Zr₂HfAs₄ in I4̄2d / rev-vdW-DF2 (remark: doubtful: it includes the strain energy of another functional's geometry) / mixing energy relative to Hf₃As₄ and Zr₃As₄ in the I4̄3d structure -0.420 meV/atom